[HISS] CoNi4Cu3 [#10], (001) plane strained biaxially by +2%, remaining dimensions unchanged: calculated bandgap = 0.00 eV
[HSE06+D3(BJ)] C4O6 [#14]: conduction-band effective mass = 0.73 m_e